Computed values

Task: estimate the AM05 result for SnHfSi2O8 (space group Pm) (+3% isotropic strain within the (001) plane).
Answer: hole eff. mass (directional harmonic avg.) 1.775 m₀

Task: estimate the EAM (force field) result for FePtNi2 (space group R-3m).
Answer: Hill-averaged shear modulus G_H 51.85 GPa, VRH-averaged elastic modulus E 140.6 GPa, single-crystal elastic constant C11 257.0 GPa, single-crystal elastic constant C12 132.9 GPa, single-crystal elastic constant C13 102.7 GPa and single-crystal elastic constant C33 268.9 GPa